First-principles data

* Tl5Cu4Sc10S20 in Cmcm, (021) facet: r2SCAN+rVV10 surface energy 0.69 J/m2